tetragonal HfTiNbSn (P4mm) (-1.6% biaxial strain in the (001) plane) was studied in PBEsol+SOC, where its N(E) within ~0.2 eV of EF equals 0.707 states/eV per atom, its avg. Fermi velocity vF equals 3.863 10⁵ m/s, its E_strain equals 6.441 meV/atom and its ⟨σ∥⟩ (tension positive) equals -3.287 GPa.

tetragonal Ta₅Nb₄ (I4/mmm) (+1.5% uniaxial strain along [001]) was studied in r2SCAN, where its N(E) within ~0.2 eV of EF equals 1.344 states/eV per atom, its E_strain equals 2.037 meV/atom and its σ_uniaxial (tensile > 0) equals 2.466 GPa.